{"formula": "Ti3Co2NiSi3", "sg": "Amm2", "case": "+2.25% biaxial strain in the (001) plane", "xc": "DFT-r2SCAN", "density of states within about 0.2 eV of the Fermi level [states/eV per atom]": 0.644}
{"formula": "Sn3SiC4", "sg": "Amm2", "case": "Imm2 order", "xc": "DFT-PBE", "calculated band gap [eV]": 0.9}
{"formula": "AgLi7O4", "sg": "Cm", "case": "on the lattice of NaLi7O4", "xc": "rev-vdW-DF2", "remark": "doubtful", "hole mass (harmonic mean over directions) [m_e]": 3.405}
{"formula": "Sr2OF2", "sg": "Cmmm", "xc": "DFT-PBEsol", "remark": "without LO-TO splitting", "top optical phonon [cm⁻¹]": 511}
{"formula": "ScY2AlO6", "sg": "P-6m2", "xc": "DFT-PBE", "density [g/cm³]": 4.454, "mean distance to the nearest neighbour [Å]": 2.026, "lattice constant a [Å]": 3.542, "lattice constant c [Å]": 11.87, "mean distance from the Y site to its 6 nearest neighbours [Å]": 2.287}
{"formula": "rock-salt SnSb", "sg": "Fm-3m", "xc": "DFT-PBEsol", "density [g/cm³]": 7.073, "mean distance to the nearest neighbour [Å]": 3.045, "lattice constant a [Å]": 6.090, "mean distance from the Sb site to its 6 nearest neighbours [Å]": 3.045, "experiment": "density 6.94 g/cm³ (B1), a = 6.142 Å (cubic B1)"}
{"formula": "Li2TaNbO6", "sg": "R-3", "xc": "revTPSS", "volume [Å³ per atom]": 11}
{"formula": "WHf3O8", "sg": "P2/m", "xc": "DFT (LDA)", "volume [Å³ per atom]": 12}
{"formula": "GeSiO4", "sg": "I-4", "case": "+1.5% biaxial strain in the (110) plane, other dimensions held", "xc": "HSE06@PBE", "calculated band gap [eV]": 6.3}
{"formula": "RuCoNi2Si8", "sg": "P4/mmm", "xc": "DFT-PBE", "calculated band gap [eV]": 0.0}
{"formula": "SrAs2O6", "sg": "P-31m", "xc": "DFT-PBEsol", "shear modulus (Hill average) [GPa]": 61.72, "Young's modulus (Hill average) [GPa]": 158.1, "elastic constant C11 [GPa]": 277.4, "elastic constant C12 [GPa]": 109.5, "elastic constant C13 [GPa]": 57.62}
{"formula": "NiTi3", "sg": "R-3m", "case": "on the lattice of NiAl3", "xc": "DFT-PBEsol", "mean distance to the nearest neighbour [Å]": 2.572, "mean distance from the Ti site to its first shell of neighbours [Å]": 2.694}
{"formula": "NbW2GeSi5", "sg": "Cm", "xc": "DFT-r2SCAN", "energy of formation [eV per atom]": -0.3}
{"formula": "MgHg2Zn2O5", "sg": "C2/m", "xc": "DFT-PBEsol", "remark": "doubtful: it includes the strain energy of another functional's geometry", "energy of formation [eV per atom]": -1.1}
{"formula": "CoPd", "sg": "Pm-3m", "xc": "PW91", "density of states within about 0.2 eV of the Fermi level [states/eV per atom]": 1.630, "mean Fermi velocity [10⁵ m/s]": 2.398, "spin polarisation near the Fermi level [%]": -88.02, "largest spin moment on one atom [μB]": 2.006, "experiment": "CoPd (phase not stated): ordered moment 1.97 μB (for Co, neutron diffraction)"}
{"formula": "Ta2NbSi6", "sg": "C222", "xc": "PET-OMat-S (machine-learned potential)", "energy of formation [eV per atom]": -0.5}
{"formula": "Sn2Si3", "sg": "Cm", "case": "+1% biaxial strain in the (001) plane", "xc": "DFT-r2SCAN", "longest distance from Si to its first shell of neighbours [Å]": 2.632, "strain normal to the (001) plane [%]": -0.662}
{"formula": "In4PAs2Sb", "sg": "Cm", "xc": "DFT-PBEsol", "shortest distance from Sb to its first shell of neighbours [Å]": 2.752, "longest distance from Sb to its first shell of neighbours [Å]": 2.795}
{"formula": "PbSiPAs", "sg": "R3m", "xc": "PBE+D3(BJ)", "mean electron mass [electron masses]": 0.32}
{"formula": "RuAsP", "sg": "Pmn21", "case": "-2.25% uniaxial strain along [001], other dimensions held", "xc": "DFT-PBE", "lowest optical phonon at the zone centre (negative if imaginary) [cm⁻¹]": 131.4}
{"formula": "MgSiN2", "sg": "P-6m2", "xc": "PBE+D3(BJ)", "energy of formation [eV per atom]": 0.4}
{"formula": "monoclinic CoSb2", "xc": "PET-OMat-S (machine-learned potential)", "volume [Å³ per atom]": 20}
{"formula": "Nb2O5", "sg": "Pmmn", "xc": "DFT (LDA)", "remark": "doubtful: it includes the strain energy of another functional's geometry", "energy of formation [eV per atom]": -3.0, "experiment": "Nb2O5 (phase not stated): formation enthalpy -462.96 kcal/mol (298 K)"}
{"formula": "BaPbH6", "sg": "R-3m", "case": "at 8 GPa", "xc": "DFT-PBEsol", "lattice constant a [Å]": 6.779, "lattice constant c [Å]": 6.671, "density [g/cm³]": 6.578, "mean distance to the nearest neighbour [Å]": 1.988, "shortest distance from Ba to its first shell of neighbours [Å]": 2.455, "longest distance from Ba to its first shell of neighbours [Å]": 2.551}